Calculated properties

At the r²SCAN level, Co at the Σ3 (112)[1-10] symmetric tilt grain boundary in fcc Rh (most stable site, one solute atom per 0.71 nm²) shows a shortest Co-Rh distance from the solute of 2.55 Å, a Bader charge of the Co solute of 0.46 e, a Hirshfeld magnetic moment of the Co solute of 2.17 μB and a Voronoi volume of the Co solute of 13.3 Å³.